DFT results

Within DFT (LDA), Co2Pt2NiAl in P4mm is found to have an average DOS within approximately ±0.2 eV of the Fermi level of 1.030 states/eV per atom, a spin polarization near the Fermi level of -43.13 % and a largest atomic spin magnetic moment of 1.825 μ_B.
Within DFT-HSE06, Ti4SbN2S in P-6m2 is found to have an average DOS within approximately ±0.2 eV of the Fermi level of 0.324 states/eV per atom.
Within DFT-PBEsol, Co4NiPd3Si4 in I-42m (keeping the Pt4NiPd3Si4 lattice) is found to have a minimum optical phonon frequency ω_min at the Γ point (imaginary modes negative) of 26.79 cm^-1.
Within DFT-HSE06, C49 titanium disilicide ((100)-plane biaxial strain: +2%, cell clamped out of plane) (remark: without LO-TO splitting) is found to have a highest Γ-point phonon frequency of 450 cm^-1.
Fe2CrCSn in P4/mmm (uniaxially strained by +1.5% along [001]) was studied in r2SCAN+rVV10, where its net magnetic moment μ equals 1.34 μB per atom.
Within HISS, TaNbAu3 in Cmcm is found to have a computed band gap Eg of 0.00 eV.
Within DFT-PBEsol, Sc2In2Ga3N7 in R3m is found to have a minimum optical phonon frequency ω_min at the Γ point (imaginary modes negative) of -61.21 cm^-1.
TaNb2Se6H3 in Cm was studied in DFT (LDA) (remark: doubtful), where its effective mass of electrons equals 0.58 m0.
Within DFT-PBEsol, CrAg8 in I4/mmm is found to have a B0 of 117 GPa.
BaSr2SnN in P4/mmm was studied in DFT-PBEsol, where its average DOS within approximately ±0.2 eV of the Fermi level equals 0.984 states/eV per atom, its Hill-averaged shear modulus GH equals 25.30 GPa, its Hill-averaged Young's modulus equals 62.89 GPa, its C11 equals 78.13 GPa, its C12 equals 26.15 GPa and its C13 equals 26.76 GPa.
Within PET-OMat-S (machine-learned potential), HgGa2Se2Te2 in C2 is found to have an atomic volume of 30.5 Å³ per atom.
Within GFN1-xTB (tight binding), Be3ZnSe4 in P-43m (under biaxial strain of +1.5% in the (110) plane) is found to have a strain energy per atom of 4.361 meV/atom and a ⟨σ∥⟩ (tension positive) of 2.429 GPa.
LuAP (LuAlO3) in P2_1/m was studied in DFT-PBEsol, where its formation enthalpy equals -3.36 eV per atom.
BaPt2As in I-42d was studied in DFT-PBEsol (remark: without LO-TO splitting), where its highest Γ-point phonon frequency equals 324 cm^-1.
Within mBEEF, BaLa3Pd in Pm-3m is found to have a formation enthalpy of -0.20 eV per atom.
PbGaAlSe4 in P4/nbm (keeping the PbGaAlS4 lattice) was studied in DFT-r2SCAN (remark: without LO-TO splitting), where its highest Γ-point phonon frequency equals 417 cm^-1.
MnPd5 in P-62m was studied in DFT-PBEsol (remark: not the ground state), where its average DOS within approximately ±0.2 eV of the Fermi level equals 1.328 states/eV per atom, its spin polarization near the Fermi level equals 20.09 %, its Hill-averaged shear modulus GH equals 52.46 GPa, its Hill-averaged Young's modulus equals 143.7 GPa, its C11 equals 253.9 GPa and its C12 equals 163.4 GPa.
Cs3TeF in Pm-3m was studied in DFT-HSE06, where its atomic volume equals 40.5 Å³ per atom.
Within HISS, MgScPtZn in F-43m is found to have a B0 of 103 GPa.
Within HISS, Ag2CuAsS4 in I-42m is found to have a computed lowest direct bandgap of 1.948 eV and a harmonic average of the effective mass of holes over crystal directions of 0.432 m0.
Within HSE12s, ordered Li3As0.5P0.5 in P-6m2 is found to have a computed lowest direct bandgap of 2.744 eV.
Within PET-OMAD-S (machine-learned potential), WTiPd4 in P4/mmm is found to have a formation enthalpy of -0.31 eV per atom.
Pt3Al in Pm-3m (under biaxial strain of -1.2% in the (001) plane) was studied in DFT-HSE06, where its computed band gap Eg equals 0.00 eV.
Within DFT-r2SCAN, In2Al2AsSb3 in P-4m2 is found to have a mass density of 4.915 g/cc, a nearest-neighbor distance averaged over all atoms of 2.674 Å, a lattice parameter along the a axis of 4.419 Å, a c-axis length of 12.52 Å and an average of the 4 shortest interatomic distances from the As site of 2.669 Å.
Within BEEF-vdW, Y3SbS2 in Immm (remark: doubtful: it includes the strain energy of another functional's geometry) is found to have a formation enthalpy of -1.69 eV per atom.
Within MACE-MPA-0 (machine-learned potential), NbPd6Ga in P4/mmm (remark: without LO-TO splitting) is found to have a highest Γ-point phonon frequency of 207 cm^-1.
Measurements on unstrained Fe3Si (Cu2MnAl type, Fm-3m) find an ordered moment of 2.15 μB (for Fe, Fe II site). Within DFT-PBEsol, Fe3Si in Fm-3m (-1.2% uniaxial strain along [110]) is found to have an average DOS within approximately ±0.2 eV of the Fermi level of 0.915 states/eV per atom, an avg. Fermi velocity vF of 2.019 10⁵ m/s, a spin polarization near the Fermi level of 15.49 %, a largest atomic spin magnetic moment of 2.476 μ_B, a strain energy per atom of 1.530 meV/atom and a stress along the uniaxial loading direction (positive for tension) of -3.647 GPa.
Au6LiAg in Cmmm was studied in HSE12, where its atomic volume equals 17.1 Å³ per atom.
RhPt2Cd in C2/m was studied in DFT-PBEsol, where its average DOS within approximately ±0.4 eV of the Fermi level equals 0.820 states/eV per atom and its highest phonon frequency at q = 0 for the cell used in the calculation equals 220.5 cm^-1.
Measurements on unstrained VB (Cmcm) find a band gap of 0 eV (metallic, no gap). Within DFT-r2SCAN, CrB-type VB in Cmcm (+2.4% biaxial strain in the (100) plane, other dimensions held) is found to have a computed band gap Eg of 0.00 eV.
Ti3WAl2 in P4/mmm was studied in PET-MAD-S 1.6 (machine-learned potential) (remark: without LO-TO splitting), where its highest Γ-point phonon frequency equals 339 cm^-1.
nickel phosphorus triselenide (NiPSe3) in C2/m (under biaxial strain of +2.4% in the (001) plane) was studied in r2SCAN+rVV10 (remark: not the ground state), where its largest atomic spin magnetic moment equals 1.383 μ_B, its strain energy per atom equals 11.81 meV/atom and its ⟨σ∥⟩ (tension positive) equals 3.509 GPa.